Computed values

indium(III) phosphide, gold incorporated on the indium sublattice, N↑ − N↓ equivalent to 1 μB at q = -1 and 0 μB at q = -2; DD-r2SCAN (remark: such values missed their lab check); E$_{em}$ for electron capture at q = -1 (vertical, if radiative) 0.44 eV; vertical absorption energy for exciting an electron from the defect at charge -2 to the conduction band 0.72 eV; vertical PL energy, valence band hole captured by the defect at q = -2 0.76 eV; vertical optical transition energy for hole ionization at q = -1 1.04 eV
dissociation of adsorbed CH$_{3}$C(CH$_{3}$)OH into adsorbed CH$_{3}$C(CH$_{2}$)OH and H on Co(0001); optB88-vdW//rev-vdW-DF2 (remark: not checked against measurements); reaction energy with each species adsorbed separately -0.43 eV
single gas-phase pair of neutral Be and Zn atoms, lowest-lying electronic state obtained; scalar-relativistic r2SCAN; E$_{HOMO}$ at R = 0.35 Å -6.44 eV; E$_{HOMO}$ at R = 0.4 Å -6.32 eV; E$_{HOMO}$ at R = 0.45 Å -6.21 eV; E$_{HOMO}$ at R = 0.5 Å -6.14 eV; E$_{HOMO}$ at R = 0.6 Å -5.70 eV; E$_{HOMO}$ at R = 0.7 Å -5.28 eV
a 6-atom Ta cluster on bare β-Mo2N(001); DFT (PBEsol) (remark: the same calculation in r2SCAN+rVV10 missed its lab check; reactions weren't searched for, so a lower one may exist); energy of a surface-bond-breaking form relative to the ground-state intact form -0.58 eV
tungsten in Im$\bar{3}$m, isolated [100] wire in vacuum, 1.01 nm in diameter,, periodic cell containing 16 atoms; DFT (r2SCAN); N(E$_{F}$) 0.926 states/(eV atom)
lead zirconium oxide in Pbam, yttrium incorporated on the zirconium sublattice, μ$_{i}$ = μ$_{i}$(pure element) for every species; r2SCAN with HSE06 band edges (remark: not checked against measurements); ΔH$_{f}$ (E$_{F}$ = E$_{VBM}$ + E$_{g}$/2) 0.88 eV; lowest-formation-energy charge state at midgap -1 e
reaction Sc(N(CH3)2)3(g) + 3 Al(CH3)3(g) + 3 H2(g) → Al3Sc(s) + 3 HCN(g) + 12 CH4(g); ωB97M(2) with measured sublimation enthalpies and rev-vdW-DF2's formation energy of the solid (remark: the same calculation in ωB97M-V missed its lab check); reaction enthalpy at 298 K -3.80 eV
wurtzite GaN in P63mc, B on Ga's site next to B on Ga's site, charge +1, spin 1/2, about C1 symmetry, nucleus: Ga with 4 N at 1.94 to 2.00 Å, 3.26 Å from the atom with the most spin; DD-PBE0 on HSE06 geometries; ⁶⁹Ga quadrupolar coupling constant C$_{Q}$ 7.44 MHz; local spin population from Voronoi analysis -0.002 electrons
Cu(111) slab, initially bare, with F surface coverage of 18.2 atoms per square nanometre, 0.66 nm² surface cell; r2SCAN+rVV10 (remark: a rebuilt layer, which a real surface needn't reach; from a provisional projection); pre-modification mean ICOHP of intact back bonds to Cu for lifted surface Cu coordinated by 5 added F -0.91 eV; ICOHP averaged over the remaining back bonds to Cu after the modification step, for a lifted surface Cu bonded to 5 of the added F atoms -0.04 eV
near-interface N_O after H addition in a stack of amorphous Al$_{2}$O$_{3}$ on (001)-oriented bixbyite In$_{2}$O$_{3}$, at a depth of 7.2 Å from interface 1 in bixbyite In$_{2}$O$_{3}$; DFT (r2SCAN) (remark: one site in one model; the passivant doesn't stay bonded at the defect; an unsure charge correction; the same calculation in HSE06 missed its lab check); position of the +4/0 defect level above the bixbyite In$_{2}$O$_{3}$ valence band maximum 0.28 eV
aqueous cleavage of the Si-Si bond of SiF-Si at a corner of a ten-atom cage cut from silicon and capped with H, as on a (111) face (a cluster model of silicon) by F⁻, plus 3 explicit H2O, etchant conc. 1 M, proceeding associatively; ωB97M-V/SMD//B3LYP-D4 (remark: this method missed its lab check; no saddle was found, so a constrained structure stands in for it); G(TS2) − G(separated reactants) for the Si–Si bond-breaking step at 25 °C 63.5 kJ/mol; ΔG(isolated reactants → TS3) at 25 °C with the Si-O bond forming in TS3 69.8 kJ/mol
amorphous Pd$_{78}$Cu$_{6}$Si$_{16}$ with one added W atom, optimized from starting points in the largest free-volume pockets, avg. over sites; DFT (r2SCAN) (remark: not checked against measurements; a learned potential made the glass); solution energy relative to bulk W 1.26 eV; E$_{sol}$ at the saddle point of the easiest hop, referenced to bulk W 2.17 eV